First-principles data

BaLaGaO₄ (I4mm), (1 0 0)-oriented surface, film thickness 9.9 Å; PBE0@PBE; calculated minimum direct band gap 4.229 eV
NbTiGe₂ (Cmmm), (0 1 0)-oriented surface, film thickness 9.5 Å; DFT-PBE; surface formation energy 1.03 J m⁻²